Computed values

Task: estimate the RPBE result for pseudomorphic aluminum on silver (100) (remark: the same calculation in r2SCAN+rVV10 missed its lab check on wetting).
Answer: energy per atom to add monolayer 1 from the unstrained bulk metal (negative if it wets) 0.24 eV, energy per atom to add monolayer 2 from the unstrained bulk metal -0.12 eV, energy per atom to add monolayer 3 from the unstrained bulk metal 0.05 eV, change in surface energy from the first monolayer, against the bulk metal 0.43 J/m², binding energy per atom of the first monolayer against free atoms (positive if bound) 2.92 eV and energy per atom to bury the first monolayer under the substrate's top layer -0.42 eV

Q: What does RPBE give for pseudomorphic Ag on bare TaC(100) (remark: the same calculation in r2SCAN+rVV10 missed its lab check on wetting)?
A: The energy per atom to add monolayer 1 from the unstrained bulk metal (negative if it wets) is 0.35 eV, the energy per atom to add monolayer 2 from the unstrained bulk metal is -0.08 eV, the energy per atom to add monolayer 3 from the unstrained bulk metal is -0.06 eV, the change in surface energy from the first monolayer, against the bulk metal is 0.56 J/m² and the binding energy per atom of the first monolayer against free atoms (positive if bound) is 1.67 eV.

Task: estimate the RPBE result for pseudomorphic Ta on Mg(0001) (remark: the same calculation in r2SCAN+rVV10 missed its lab check on wetting).
Answer: energy per atom to add monolayer 1 from the unstrained bulk metal (negative if it wets) 1.92 eV, energy per atom to add monolayer 2 from the unstrained bulk metal -0.21 eV, energy per atom to add monolayer 3 from the unstrained bulk metal 0.33 eV, change in surface energy from the first monolayer, against the bulk metal 3.40 J/m², binding energy per atom of the first monolayer against free atoms (positive if bound) 5.56 eV and energy per atom to bury the first monolayer under the substrate's top layer -0.79 eV

Q: What does rev-vdW-DF2 give for pseudomorphic rhodium on tungsten (100) (remark: the same calculation in r2SCAN+rVV10 missed its lab check on wetting)?
A: The energy per atom to add monolayer 1 from the unstrained bulk metal (negative if it wets) is -1.20 eV, the energy per atom to add monolayer 2 from the unstrained bulk metal is 0.35 eV, the energy per atom to add monolayer 3 from the unstrained bulk metal is 0.28 eV, the change in surface energy from the first monolayer, against the bulk metal is -1.91 J/m², the binding energy per atom of the first monolayer against free atoms (positive if bound) is 7.31 eV and the energy per atom to bury the first monolayer under the substrate's top layer is 1.69 eV.

Q: What does r2SCAN+rVV10 give for pseudomorphic aluminum on gold (111) (remark: this method missed its lab check on wetting)?
A: The energy per atom to add monolayer 1 from the unstrained bulk metal (negative if it wets) is -0.29 eV, the energy per atom to add monolayer 2 from the unstrained bulk metal is -0.09 eV, the energy per atom to add monolayer 3 from the unstrained bulk metal is 0.05 eV, the change in surface energy from the first monolayer, against the bulk metal is -0.65 J/m², the binding energy per atom of the first monolayer against free atoms (positive if bound) is 4.03 eV and the energy per atom to bury the first monolayer under the substrate's top layer is -0.26 eV.

Task: estimate the RPBE result for pseudomorphic Mo on Zn(0001) (remark: the same calculation in r2SCAN+rVV10 missed its lab check on wetting).
Answer: energy per atom to add monolayer 1 from the unstrained bulk metal (negative if it wets) 1.33 eV, change in surface energy from the first monolayer, against the bulk metal 3.44 J/m², binding energy per atom of the first monolayer against free atoms (positive if bound) 4.32 eV and energy per atom to bury the first monolayer under the substrate's top layer -0.56 eV

Q: What does rev-vdW-DF2 give for pseudomorphic palladium on zinc (0001) (remark: the same calculation in r2SCAN+rVV10 missed its lab check on wetting)?
A: The energy per atom to add monolayer 1 from the unstrained bulk metal (negative if it wets) is 0.11 eV, the energy per atom to add monolayer 2 from the unstrained bulk metal is 0.12 eV, the energy per atom to add monolayer 3 from the unstrained bulk metal is 0.12 eV, the change in surface energy from the first monolayer, against the bulk metal is 0.28 J/m², the binding energy per atom of the first monolayer against free atoms (positive if bound) is 3.92 eV and the energy per atom to bury the first monolayer under the substrate's top layer is -0.49 eV.

Q: What does DFT (PBEsol) give for pseudomorphic tungsten on iridium (111) (remark: the same calculation in r2SCAN+rVV10 missed its lab check on wetting)?
A: The energy per atom to add monolayer 1 from the unstrained bulk metal (negative if it wets) is 0.16 eV, the energy per atom to add monolayer 2 from the unstrained bulk metal is 0.36 eV, the energy per atom to add monolayer 3 from the unstrained bulk metal is 0.47 eV, the change in surface energy from the first monolayer, against the bulk metal is 0.40 J/m², the binding energy per atom of the first monolayer against free atoms (positive if bound) is 8.99 eV and the energy per atom to bury the first monolayer under the substrate's top layer is -0.95 eV.

Q: What does rev-vdW-DF2 give for pseudomorphic zinc on copper (111) (remark: the same calculation in r2SCAN+rVV10 missed its lab check on wetting)?
A: The energy per atom to add monolayer 1 from the unstrained bulk metal (negative if it wets) is -0.32 eV, the energy per atom to add monolayer 2 from the unstrained bulk metal is -0.07 eV, the energy per atom to add monolayer 3 from the unstrained bulk metal is 0.06 eV, the change in surface energy from the first monolayer, against the bulk metal is -0.91 J/m², the binding energy per atom of the first monolayer against free atoms (positive if bound) is 1.43 eV and the energy per atom to bury the first monolayer under the substrate's top layer is 0.28 eV.

Task: estimate the rev-vdW-DF2 result for pseudomorphic zinc on silver (100) (remark: the same calculation in r2SCAN+rVV10 missed its lab check on wetting).
Answer: energy per atom to add monolayer 1 from the unstrained bulk metal (negative if it wets) -0.03 eV, energy per atom to add monolayer 2 from the unstrained bulk metal -0.02 eV, energy per atom to add monolayer 3 from the unstrained bulk metal 0.03 eV, change in surface energy from the first monolayer, against the bulk metal -0.05 J/m², binding energy per atom of the first monolayer against free atoms (positive if bound) 1.13 eV and energy per atom to bury the first monolayer under the substrate's top layer -0.12 eV

Q: What does DFT (PBEsol) give for pseudomorphic titanium on aluminum (110) (remark: the same calculation in r2SCAN+rVV10 missed its lab check on wetting)?
A: The energy per atom to add monolayer 1 from the unstrained bulk metal (negative if it wets) is 0.38 eV, the energy per atom to add monolayer 2 from the unstrained bulk metal is -0.15 eV, the energy per atom to add monolayer 3 from the unstrained bulk metal is 0.04 eV, the change in surface energy from the first monolayer, against the bulk metal is 0.54 J/m², the binding energy per atom of the first monolayer against free atoms (positive if bound) is 5.44 eV and the energy per atom to bury the first monolayer under the substrate's top layer is -1.09 eV.

Q: What does RPBE give for pseudomorphic Co on Rh(111) (remark: the same calculation in r2SCAN+rVV10 missed its lab check on wetting)?
A: The energy per atom to add monolayer 1 from the unstrained bulk metal (negative if it wets) is 0.20 eV, the energy per atom to add monolayer 2 from the unstrained bulk metal is 0.03 eV, the energy per atom to add monolayer 3 from the unstrained bulk metal is 0.19 eV, the change in surface energy from the first monolayer, against the bulk metal is 0.49 J/m², the binding energy per atom of the first monolayer against free atoms (positive if bound) is 4.15 eV and the energy per atom to bury the first monolayer under the substrate's top layer is -0.28 eV.

Task: estimate the r2SCAN+rVV10 result for pseudomorphic iridium on gold (111) (remark: this method missed its lab check on wetting).
Answer: energy per atom to add monolayer 1 from the unstrained bulk metal (negative if it wets) 1.56 eV, energy per atom to add monolayer 2 from the unstrained bulk metal 0.13 eV, energy per atom to add monolayer 3 from the unstrained bulk metal 0.19 eV, change in surface energy from the first monolayer, against the bulk metal 3.43 J/m², binding energy per atom of the first monolayer against free atoms (positive if bound) 6.02 eV and energy per atom to bury the first monolayer under the substrate's top layer -0.45 eV

Task: estimate the DFT (PBEsol) result for pseudomorphic nickel on silver (100) (remark: the same calculation in r2SCAN+rVV10 missed its lab check on wetting).
Answer: energy per atom to add monolayer 1 from the unstrained bulk metal (negative if it wets) 1.27 eV, energy per atom to add monolayer 2 from the unstrained bulk metal -0.09 eV, energy per atom to add monolayer 3 from the unstrained bulk metal 0.14 eV, change in surface energy from the first monolayer, against the bulk metal 2.48 J/m², binding energy per atom of the first monolayer against free atoms (positive if bound) 4.18 eV and energy per atom to bury the first monolayer under the substrate's top layer -0.71 eV

Q: What does r2SCAN+rVV10 give for pseudomorphic copper on iridium (111) (remark: this method missed its lab check on wetting)?
A: The energy per atom to add monolayer 1 from the unstrained bulk metal (negative if it wets) is -0.19 eV, the energy per atom to add monolayer 2 from the unstrained bulk metal is -0.01 eV, the energy per atom to add monolayer 3 from the unstrained bulk metal is 0.08 eV, the change in surface energy from the first monolayer, against the bulk metal is -0.47 J/m², the binding energy per atom of the first monolayer against free atoms (positive if bound) is 4.32 eV and the energy per atom to bury the first monolayer under the substrate's top layer is 0.33 eV.

Task: estimate the r2SCAN+rVV10 result for pseudomorphic titanium on gold (100) (remark: this method missed its lab check on wetting).
Answer: energy per atom to add monolayer 1 from the unstrained bulk metal (negative if it wets) 0.00 eV, energy per atom to add monolayer 2 from the unstrained bulk metal -0.43 eV, energy per atom to add monolayer 3 from the unstrained bulk metal 0.13 eV, change in surface energy from the first monolayer, against the bulk metal 0.00 J/m², binding energy per atom of the first monolayer against free atoms (positive if bound) 4.87 eV and energy per atom to bury the first monolayer under the substrate's top layer -1.20 eV

Q: What does r2SCAN+rVV10 give for pseudomorphic rhenium on palladium (111) (remark: this method missed its lab check on wetting; the slab's magnetism may be an artefact)?
A: The energy per atom to add monolayer 1 from the unstrained bulk metal (negative if it wets) is 0.84 eV, the energy per atom to add monolayer 2 from the unstrained bulk metal is -0.38 eV, the energy per atom to add monolayer 3 from the unstrained bulk metal is 0.09 eV, the change in surface energy from the first monolayer, against the bulk metal is 2.06 J/m², the binding energy per atom of the first monolayer against free atoms (positive if bound) is 7.12 eV and the energy per atom to bury the first monolayer under the substrate's top layer is -0.78 eV.

Task: estimate the rev-vdW-DF2 result for pseudomorphic zinc on gold (100) (remark: the same calculation in r2SCAN+rVV10 missed its lab check on wetting).
Answer: energy per atom to add monolayer 1 from the unstrained bulk metal (negative if it wets) -0.17 eV, energy per atom to add monolayer 2 from the unstrained bulk metal -0.04 eV, energy per atom to add monolayer 3 from the unstrained bulk metal 0.02 eV, change in surface energy from the first monolayer, against the bulk metal -0.32 J/m², binding energy per atom of the first monolayer against free atoms (positive if bound) 1.28 eV and energy per atom to bury the first monolayer under the substrate's top layer -0.42 eV

Q: What does rev-vdW-DF2 give for pseudomorphic molybdenum on aluminum (110) (remark: the same calculation in r2SCAN+rVV10 missed its lab check on wetting)?
A: The energy per atom to add monolayer 1 from the unstrained bulk metal (negative if it wets) is 1.34 eV, the energy per atom to add monolayer 2 from the unstrained bulk metal is 0.18 eV, the energy per atom to add monolayer 3 from the unstrained bulk metal is 0.12 eV, the change in surface energy from the first monolayer, against the bulk metal is 1.85 J/m², the binding energy per atom of the first monolayer against free atoms (positive if bound) is 5.42 eV and the energy per atom to bury the first monolayer under the substrate's top layer is -1.48 eV.

Task: estimate the r2SCAN+rVV10 result for pseudomorphic gold on tantalum (110) (remark: this method missed its lab check on wetting).
Answer: energy per atom to add monolayer 1 from the unstrained bulk metal (negative if it wets) -0.81 eV, energy per atom to add monolayer 2 from the unstrained bulk metal -0.18 eV, energy per atom to add monolayer 3 from the unstrained bulk metal 0.08 eV, change in surface energy from the first monolayer, against the bulk metal -1.69 J/m², binding energy per atom of the first monolayer against free atoms (positive if bound) 4.63 eV and energy per atom to bury the first monolayer under the substrate's top layer 1.13 eV

Q: What does rev-vdW-DF2 give for pseudomorphic titanium on iridium (100) (remark: the same calculation in r2SCAN+rVV10 missed its lab check on wetting)?
A: The energy per atom to add monolayer 1 from the unstrained bulk metal (negative if it wets) is -1.07 eV, the energy per atom to add monolayer 2 from the unstrained bulk metal is -0.06 eV, the energy per atom to add monolayer 3 from the unstrained bulk metal is 0.00 eV, the change in surface energy from the first monolayer, against the bulk metal is -2.30 J/m², the binding energy per atom of the first monolayer against free atoms (positive if bound) is 6.45 eV and the energy per atom to bury the first monolayer under the substrate's top layer is -0.92 eV.

Task: estimate the rev-vdW-DF2 result for pseudomorphic nickel on copper (111) (remark: the same calculation in r2SCAN+rVV10 missed its lab check on wetting).
Answer: energy per atom to add monolayer 1 from the unstrained bulk metal (negative if it wets) 0.26 eV, energy per atom to add monolayer 2 from the unstrained bulk metal 0.05 eV, energy per atom to add monolayer 3 from the unstrained bulk metal 0.01 eV, change in surface energy from the first monolayer, against the bulk metal 0.74 J/m² and energy per atom to bury the first monolayer under the substrate's top layer -0.21 eV

Q: What does rev-vdW-DF2 give for pseudomorphic Au on Nb(110) (remark: the same calculation in r2SCAN+rVV10 missed its lab check on wetting)?
A: The energy per atom to add monolayer 1 from the unstrained bulk metal (negative if it wets) is -0.76 eV, the energy per atom to add monolayer 2 from the unstrained bulk metal is -0.11 eV, the energy per atom to add monolayer 3 from the unstrained bulk metal is 0.06 eV, the change in surface energy from the first monolayer, against the bulk metal is -1.59 J/m², the binding energy per atom of the first monolayer against free atoms (positive if bound) is 4.13 eV and the energy per atom to bury the first monolayer under the substrate's top layer is 0.91 eV.

Q: What does r2SCAN+rVV10 give for pseudomorphic Fe on Rh(110) (remark: this method missed its lab check on wetting; the slab's magnetism may be an artefact)?
A: The energy per atom to add monolayer 1 from the unstrained bulk metal (negative if it wets) is -0.47 eV, the energy per atom to add monolayer 2 from the unstrained bulk metal is 0.28 eV, the energy per atom to add monolayer 3 from the unstrained bulk metal is -0.03 eV, the change in surface energy from the first monolayer, against the bulk metal is -0.74 J/m², the binding energy per atom of the first monolayer against free atoms (positive if bound) is 5.35 eV and the energy per atom to bury the first monolayer under the substrate's top layer is 0.13 eV.

Q: What does r2SCAN+rVV10 give for pseudomorphic aluminum on platinum (111) (remark: this method missed its lab check on wetting; the slab's magnetism may be an artefact)?
A: The energy per atom to add monolayer 1 from the unstrained bulk metal (negative if it wets) is -1.19 eV, the energy per atom to add monolayer 2 from the unstrained bulk metal is -0.20 eV, the energy per atom to add monolayer 3 from the unstrained bulk metal is 0.05 eV, the change in surface energy from the first monolayer, against the bulk metal is -2.85 J/m², the binding energy per atom of the first monolayer against free atoms (positive if bound) is 4.92 eV and the energy per atom to bury the first monolayer under the substrate's top layer is -1.12 eV.

Q: What does rev-vdW-DF2 give for pseudomorphic nickel on gold (110) (remark: the same calculation in r2SCAN+rVV10 missed its lab check on wetting; includes a change of the substrate itself; a form with a torn or sheared substrate is lower)?
A: The energy per atom to add monolayer 1 from the unstrained bulk metal (negative if it wets) is 0.72 eV, the change in surface energy from the first monolayer, against the bulk metal is 0.95 J/m² and the energy per atom to bury the first monolayer under the substrate's top layer is -0.14 eV.

Task: estimate the rev-vdW-DF2 result for pseudomorphic Fe on clean Ti-terminated TiN(111) (remark: the same calculation in r2SCAN+rVV10 missed its lab check on wetting; the slab's magnetism may be an artefact; a layer relaxed to another structure in this method).
Answer: energy per atom to add monolayer 1 from the unstrained bulk metal (negative if it wets) 0.44 eV, energy per atom to add monolayer 2 from the unstrained bulk metal 0.25 eV, change in surface energy from the first monolayer, against the bulk metal 0.91 J/m² and binding energy per atom of the first monolayer against free atoms (positive if bound) 4.59 eV

Q: What does DFT (PBEsol) give for pseudomorphic V on Ir(100) (remark: the same calculation in r2SCAN+rVV10 missed its lab check on wetting)?
A: The energy per atom to add monolayer 1 from the unstrained bulk metal (negative if it wets) is -0.43 eV, the change in surface energy from the first monolayer, against the bulk metal is -0.95 J/m² and the energy per atom to bury the first monolayer under the substrate's top layer is -1.00 eV.

Q: What does rev-vdW-DF2 give for a pseudomorphic Ta film on TiN(111), with the next N layer fully replaced by O (remark: the same calculation in r2SCAN+rVV10 missed its lab check on wetting; an idealized termination)?
A: The energy per atom to add monolayer 1 from the unstrained bulk metal (negative if it wets) is 1.31 eV, the energy per atom to add monolayer 2 from the unstrained bulk metal is -0.01 eV, the energy per atom to add monolayer 3 from the unstrained bulk metal is 0.07 eV, the change in surface energy from the first monolayer, against the bulk metal is 2.72 J/m² and the binding energy per atom of the first monolayer against free atoms (positive if bound) is 6.94 eV.

Q: What does RPBE give for pseudomorphic osmium on palladium (100) (remark: the same calculation in r2SCAN+rVV10 missed its lab check on wetting; the program warned about an electronic state; the slab's magnetism may be an artefact)?
A: The energy per atom to add monolayer 1 from the unstrained bulk metal (negative if it wets) is 1.62 eV, the energy per atom to add monolayer 2 from the unstrained bulk metal is -0.32 eV, the energy per atom to add monolayer 3 from the unstrained bulk metal is 0.50 eV, the change in surface energy from the first monolayer, against the bulk metal is 3.28 J/m² and the binding energy per atom of the first monolayer against free atoms (positive if bound) is 5.97 eV.

Q: What does r2SCAN+rVV10 give for pseudomorphic osmium on platinum (110) (remark: this method missed its lab check on wetting; the slab's magnetism may be an artefact)?
A: The energy per atom to add monolayer 1 from the unstrained bulk metal (negative if it wets) is 1.24 eV, the change in surface energy from the first monolayer, against the bulk metal is 1.83 J/m², the binding energy per atom of the first monolayer against free atoms (positive if bound) is 7.32 eV and the energy per atom to bury the first monolayer under the substrate's top layer is -0.66 eV.

Task: estimate the rev-vdW-DF2 result for pseudomorphic osmium on silver (100) (remark: the same calculation in r2SCAN+rVV10 missed its lab check on wetting).
Answer: energy per atom to add monolayer 1 from the unstrained bulk metal (negative if it wets) 3.05 eV, energy per atom to add monolayer 2 from the unstrained bulk metal -0.76 eV, energy per atom to add monolayer 3 from the unstrained bulk metal 1.02 eV, change in surface energy from the first monolayer, against the bulk metal 5.79 J/m², binding energy per atom of the first monolayer against free atoms (positive if bound) 5.66 eV and energy per atom to bury the first monolayer under the substrate's top layer -0.80 eV